First-principles data

r2SCAN+U run on Mg14CoCrO16 (space group P4/mmm) finished: magnetization M = 0.18 Bohr magnetons per atom
r²SCAN run on BaSrNi2 (space group Amm2) finished: magnetization M = 0.00 Bohr magnetons per atom
r2SCAN+U run on CuHgPdO4 (space group Imma) finished: magnetization M = 0.00 Bohr magnetons per atom
r²SCAN run on Heusler CeCu2In finished: magnetization M = 0.22 Bohr magnetons per atom
r2SCAN+rVV10 run on C14H9CuNO5 (space group P21) finished: magnetization M = 0.03 Bohr magnetons per atom
r²SCAN run on Zr4CoAl (space group I422) finished: magnetization M = 0.06 Bohr magnetons per atom
r²SCAN run on Zr3Fe2Pd (space group P4/mmm) finished: magnetization M = 0.00 Bohr magnetons per atom
r2SCAN+U+rVV10 run on RbLi2MnCl6 (space group P1) finished: magnetization M = 0.40 Bohr magnetons per atom
r2SCAN+U run on Ba2Fe11Ge2O22 (space group P-3m1) finished: magnetization M = 0.38 Bohr magnetons per atom
r²SCAN run on CrCoP2 (space group P21/m) finished: magnetization M = 0.00 Bohr magnetons per atom
r2SCAN+U run on Ba3FeO4 (space group R-3c) finished: magnetization M = 0.00 Bohr magnetons per atom
r2SCAN+rVV10 run on La4InBiO (space group Cmcm) finished: magnetization M = 0.22 Bohr magnetons per atom
r2SCAN+rVV10 run on Na3Ac2NpTe6 (space group C2/m) finished: magnetization M = 0.00 Bohr magnetons per atom
r²SCAN run on ScW2Mn9 (space group C2) finished: magnetization M = 0.00 Bohr magnetons per atom
r²SCAN run on EuCrH5 (space group Pnma) finished: magnetization M = 0.58 Bohr magnetons per atom
r2SCAN+U run on Ba2PuO2(AsO4)2 (space group C2/m) finished: magnetization M = 0.13 Bohr magnetons per atom